Simulation summary

When glassy Al2O3–La2O3–SiO2–Ta2O5 (42.4 mol% Al2O3, 15.3 mol% La2O3, 30.5 mol% SiO2, 11.9 mol% Ta2O5) is calculated with a learned potential, the specific mass is 4.367 g/cm3, the atomic number density ρ_0 is 74.37 atoms/nm³ and the cation coordination number (average) is 4.995.